Computed values

compound, symmetry, system, theory, remark, result
Pr2TeS, "R3m, No. 160", (01-12) slab, RPBE, -, H adsorption energy (RPBE) -0.68 eV
PrGeSi, Imma, (001) surface, RPBE, -, H adsorption energy (RPBE) 0.01 eV
Heusler Co2FeGe, Fm-3m, "(110) surface, slab: large", RPBE, -, H adsorption energy (RPBE) -0.557 eV
BiPtTe, "P213, No. 198", (100) slab, RPBE, -, H adsorption energy (RPBE) -0.15 eV; RPBE-calculated adsorption energy E_ads for OH 0.75 eV; difference in adsorption energy (H minus OH) calculated with the RPBE functional -0.90 eV
ZrCoGa2, I4mm, "(110) surface, slab: large", RPBE, -, H adsorption energy (RPBE) -0.51 eV
CoRu3, "P63/mmc, No. 194", (0001) slab, RPBE, -, H adsorption energy (RPBE) -0.503 eV
CrIr5, "Cmmm, No. 65", (131) slab, RPBE, -, H adsorption energy (RPBE) -0.493 eV
Y3Ni2Ga9, "Immm, No. 71", -, RPBE, −0.38 eV on another face, H adsorption energy (RPBE) -0.15 eV